Q: What does r2SCAN+rVV10 give for a Cl atom (in Cl2P; bonded to P, and to Ni of the surface) of reacted PCl3 (split into Cl2P (on Ni and Si) and Cl (on Si)) on bare NiSi(010), in the setting Pnma, whose b is the shortest axis (coverage 0.89 per nm²) (remark: the thin slab distorts; the surface is metastable, as it has a lower form; other products may be lower)?
A: The length of the Cl–P bond is 2.12 Å, the r(Cl_ads–Ni_surf) is 2.50 Å and the vertical distance above the highest heavy atom of the adsorbate-free surface is 2.2 Å.